formula, symmetry, system, theory, remark, result
the reaction cyclo[C(CH2CH3)(SiH)CHCHCHCH]* → (EtCp)* + SiH* on Si-terminated CoSi2(111), -, -, rev-vdW-DF2, "this method missed its lab check; the barrier may be too low, as DFT didn't follow the whole path", activation barrier from the adsorbed reactant 0.66 eV
PH2(ads) → PH(ads) + H(ads) on Si-terminated IrSi(011) (axes b < a < c), -, -, harmonic transition-state theory on r²SCAN+rVV10//rev-vdW-DF2, the same calculation in rev-vdW-DF2 missed its lab check on barriers, "log10 of the forward rate constant in s⁻¹ (200 °C) 7.3; log10 of the forward rate constant in s⁻¹ (300 °C) 8.4; log10 of the forward rate constant in s⁻¹ (400 °C) 9.1; log10 of the backward rate constant in s⁻¹ (300 °C, per site at unit coverages) 5.8"
gas-phase reaction HfI4 + Si(NH2)(OSiH3)3 → Hf(NHSi(OSiH3)3)I3 + HI, -, second reactant: a molecular model of an amino group on oxide; surface modeled: silicon oxynitride, PW6B95-D3(BJ)//ωB97X-D3(BJ), "not checked against measurements; the pair has a much lower bound form, so the molecule may stay on the site instead; the new group bends back onto the metal, which a surface may not allow", reaction enthalpy at 298 K 2.4 kJ/mol
gas-phase EI fragmentation PtF4 + e⁻ → [PtF3]⁺ + F + 2e⁻, -, -, B2GP-PLYP-D3(BJ)//ωB97X-D3(BJ), not checked against measurements; a ground state's spin is unsure, thermochemical threshold energy at 0 K 14.53 eV
gaseous RuO4, -, name: ruthenium tetroxide, PBE0-D3(BJ)//ωB97X-D3(BJ), the double hybrid and the other functionals disagree, vertical ionization energy 12.48 eV
bare W(110), -, "ordered monolayer of the phosphonic acid C2H7O3P (R-PO(OH)2 → RPO3H* + ½ H2, R = ethyl), 3.54 molecules per nm², 1 per cell", optB88-vdW on rev-vdW-DF2 geometries, not checked against measurements; noisy by about 0.05 eV, work function of the uncoated surface 5.05 eV
amorphous In-Ga-Zn oxide (In:Ga:Zn = 1:2:1), -, metal with a share of the trapped electrons at interstitial H (charge -1; with two electrons trapped on metals), LAK ΔSCF on r²SCAN geometries, "not checked against measurements; a learned potential made the glass; without the cell's charged background, about 0.2 eV higher per unit of positive charge; some sites may ionize in a larger cell; most sites include a lasting rearrangement of the glass; most sites are probably less stable than at charge +1", "core-level Ga 2p binding-energy shift (relative to its element's mean in the defect-free film, mean over 8 sites where that is Ga) -0.58 eV; core-level Ga 2p binding-energy shift (relative to its element's mean in the defect-free film, lowest of 8 sites where that is Ga) -1.00 eV; core-level Ga 2p binding-energy shift (relative to its element's mean in the defect-free film, highest of 8 sites where that is Ga) -0.15 eV; core-level In 3d binding-energy shift (relative to its element's mean in the defect-free film, mean over 14 sites where that is In) -0.45 eV; core-level In 3d binding-energy shift (relative to its element's mean in the defect-free film, lowest of 14 sites where that is In) -0.93 eV; core-level In 3d binding-energy shift (relative to its element's mean in the defect-free film, highest of 14 sites where that is In) 0.08 eV"
4H-silicon carbide, -, "B(Si)-F(C), 4H polytype, charge +2, on the Si site with 4 C at 1.88 to 1.89 Å and the C site with 4 Si at 1.88 to 1.90 Å, atom: C with 1 B at 1.63 Å and 3 Si at 1.91 to 1.92 Å, 1.6 Å from the defect", PBEsol ΔSCF on r²SCAN geometries, such values missed their lab check, core-level C 1s binding-energy shift (relative to the same site in the perfect crystal) 0.84 eV; core-level C 1s binding-energy shift (relative to the mean over C's sites in the perfect crystal) 0.81 eV
La3Ga, "Pm-3m, no. 221", r2SCAN lattice parameters and atomic positions, HSE06 + Boltzmann transport with a constant relaxation time, the same calculation in r2SCAN missed its lab check on Hall coefficients for a constant mean free path; the lattice has imaginary phonons at 295 K in one or more functionals, ordinary weak-field Hall coefficient at 295 K (negative if electron-like) -0.838 ×10⁻¹⁰ m³/C
scandium trialuminide, "Pm-3m, no. 221", "vacancy-assisted Rh migration, substituting for Al, as a complex with a vacant Al site", PBEsol on r²SCAN geometries, the same calculation in r2SCAN missed its lab check, activation energy of diffusion at a fixed vacancy concentration 1.78 eV
amorphous Si3N4 with 4.3 NH2 and 4.3 NH per nm², -, "inhibitor layer of hexanethiol (bound by HexSH → C6H13S* + H*, opening a bond of the surface), 1.16 nm² cell", HSE06-D3(BJ)//r²SCAN+rVV10, r2SCAN+rVV10 missed its lab check on layers' densities and losses; one patch of a glass that a learned potential made; sensitive to the site; the slab has a lower form; this layer may not form, reaction energy per added molecule (from 0 to 0.9 per nm²) -1.76 eV; reaction energy per added molecule (from 0.9 to 1.7 per nm²) -1.18 eV; reaction energy per added molecule (from 1.7 to 2.6 per nm²) -0.80 eV; reaction energy per added molecule (from 2.6 to 3.4 per nm²) -0.12 eV
free-standing (001) slab of polar orthorhombic (Pca21) Hf0.5Zr0.5O2 with 6 cation layers, -, "each surface takes up 2 H2O per 26 Å² cell, polar direction c, Hf and Zr ordered in alternate layers, face polarities refer to the film as cut", r²SCAN+rVV10, "not checked against measurements; the film left that phase as it relaxed, and what it became depends on the search", mean bond length of OH bound to 2 cations (at the polarization's positive face) 2.10 Å; mean Bader charge of OH bound to 2 cations (at the polarization's positive face) -0.66 e; mean bond length of H2O bound to 1 cation (at the polarization's positive face) 2.21 Å; mean Bader charge of H2O bound to 1 cation (at the polarization's positive face) -0.01 e
amorphous InGaZnO4 of low density (5.24 g/cm³), -, "O atom (bonded to 1 In, 1 Ga and 1 Zn; 3.54 Å from the defect) at interstitial H (charge -1; as a hydroxyl; nearest metals Zn at 2.4 Å, In at 2.7 Å, Zn at 2.8 Å, In at 2.9 Å and In at 2.9 Å)", LAK on r²SCAN geometries, "such values missed their lab check; a learned potential made the glass; it may ionize in a larger cell; metals trap two of the electrons, and in HSE06 such forms are almost never as stable as charge +1", quadrupole coupling C_Q of ¹⁷O 4.98 MHz
cubic BAs, F-43m, "Sb on As's site, neutral, 1e20 defects/cm³", r²SCAN + T-matrix and Boltzmann transport, this method missed its lab check, lattice thermal conductivity at 200 K 296 W/(m K); lattice thermal conductivity at 400 K 188 W/(m K); lattice thermal conductivity at 600 K 144 W/(m K)
O vacancy in amorphous In–Ga–Zn–O with a cation ratio In:Ga:Zn of 10:1:1, -, "sample #2 (177 atoms), Fermi level at the CBM, relative to ½O2", HSE, a learned potential made the glass; not checked against measurements, formation energy at the most stable site (charge +2) 1.13 eV; formation energy at the most stable site (charge 0) 2.46 eV
baddeleyite-type hafnia, -, "Fe(Hf) center, charge +2, spin 3, about C1 symmetry, nucleus: Hf with 7 O at 2.02 to 2.23 Å, 3.91 Å from the atom with the most spin", DD-PBE0 on HSE06 geometries, "hardly checked against measurements for such a metal; a lower, rearranged state exists; the isotropic part lacks core polarization", isotropic ¹⁷⁷Hf hyperfine coupling a -4.89 MHz; axial ¹⁷⁷Hf hyperfine coupling b (A∥ = a + 2b) 0.12 MHz
alpha-Al2O3, R-3c, "Be on Al's site, charge -1, atom: O with 1 Be at 1.63 Å and 3 Al at 1.85 to 1.97 Å, 1.6 Å from the defect", PBEsol ΔSCF on r²SCAN geometries, such values missed their lab check, core-level O 1s binding-energy shift (relative to the perfect crystal) -0.33 eV
the second transition state in the aqueous cleavage of the Si-Si bond of SiHF2-SiH3 (a cluster model of silicon) by OH⁻, -, "3 further explicit waters, etchant at 1 mol/L, associative path; at this point: Si-Si breaks", ωB97M-V/SMD//B3LYP-D4, -, Si-Si Wiberg bond order (bond to the leaving group) 0.30; intrinsic atomic orbital charge on the central Si 1.68 e; intrinsic atomic orbital charge on the leaving Si -0.22 e
a-In-Ga-O (cation ratio In:Ga = 3:1), -, "O atom (bonded to 2 In and 1 Ga; 3.97 Å from the defect) at interstitial H (charge -1; as H on metal; nearest metals In at 1.8 Å, In at 2.1 Å, In at 3.1 Å, In at 3.5 Å and In at 3.7 Å)", r²SCAN, such values missed their lab check; a learned potential made the glass; usually not the lowest form at this charge, quadrupole coupling C_Q of ¹⁷O 6.06 MHz; field-gradient asymmetry η 0.27
bare alpha-MoO3(010), -, "ligand transfer O* + SiF4 → O-SiF3* + F*, which hands F to a top Mo atom (originally bonded to 6 O), in-plane supercell area: 1.29 nm2", r²SCAN+rVV10, the slab may be too thin, F-Mo distance at the transition state (a bond that the reaction forms) 2.22 Å; Si-O distance at the transition state (a bond that the reaction forms) 1.83 Å; Si-F distance at the transition state (a bond that the reaction breaks) 1.78 Å; lower bound on the transition state's imaginary frequency 104 cm-1
initially unpassivated ruthenium (0001) surface with chlorine adsorbed to an areal density of 5.3 atoms/nm², -, "reaction HCl(g) → Cl(surface) + 1/2 H2(g), in-plane supercell area: 0.76 nm2", RPBE//r²SCAN+rVV10, r2SCAN+rVV10 missed its lab check, mean reaction energy (from zero up to this coverage) -1.14 eV
all-amorphous Al2O3-on-In3GaZn2O8 stack, -, "O vacancy (charge +2; 4.2 Å into the amorphous Al2O3 from the interface; nearest its centre are O at 1.9 Å, Al at 2.1 Å and Al at 2.3 Å) in a stack", PBEsol on HSE06 geometries, atoms' shifts narrowly missed their lab check; one small model of the interface; includes a wider rearrangement of the stack, "initial-state O 1s binding-energy shift caused by the defect (one atom 1.9 Å from the defect's centre) -0.33 eV; initial-state Al 2p binding-energy shift caused by the defect (one atom 2.1 Å from the defect's centre) -0.12 eV; initial-state Al 2p binding-energy shift caused by the defect (one atom 2.3 Å from the defect's centre) 0.60 eV; initial-state O 1s binding-energy shift caused by the defect (one atom 2.4 Å from the defect's centre, the lower in value of 2 sorts there) 0.60 eV; initial-state O 1s binding-energy shift caused by the defect (one atom 2.4 Å from the defect's centre, the higher in value of 2 sorts there) 0.98 eV; initial-state Al 2p binding-energy shift caused by the defect (one atom 2.7 Å from the defect's centre) 0.37 eV"
DEA reaction of an isolated Ir(N2) molecule yielding Ir⁻ and neutral N2, -, -, r²SCAN-D4//ωB97X-D3(BJ), not checked against measurements, thermochemical threshold energy at 0 K -0.27 eV
"Si(100)-(2×1), OH + H on every dimer, non-alternating (all OH on the same side of the dimer row)", -, "reaction O-H* + O-Si(SiCl3)Cl2* → (O)2Si(SiCl3)Cl* + HCl (later ligand exchange; following O-H* + Si2Cl6 → O-Si(SiCl3)Cl2* + HCl; the grafted Si is bonded to one O of the surface; SiCl3 = trichlorosilyl), 1.18 nm² simulation cell", transition-state theory on r²SCAN+rVV10, this method missed its lab check on barriers; may be largely strain, log10 of the rate constant of crossing the barrier in s⁻¹ (100 °C) -3.1; log10 of the rate constant of crossing the barrier in s⁻¹ (200 °C) -0.1; log10 of the rate constant of crossing the barrier in s⁻¹ (300 °C) 1.9; log10 of the rate constant of crossing the barrier in s⁻¹ (400 °C) 3.3